Computed values

Crystal; Space group; Theory; Result
SbAl4BAs6; #156; r²SCAN; density of states N(E) averaged over approximately EF ± 0.4 eV 0.320 states/eV per atom
RePt6Zn; #123; SevenNet-0 (machine-learned potential); "isotropic shear modulus μ (Hill approximation) 46.88 GPa; isotropic Young's modulus in the Voigt–Reuss–Hill (VRH) scheme 132.4 GPa; C11 294.9 GPa; C12 227.8 GPa; C13 229.5 GPa; C33 291.3 GPa"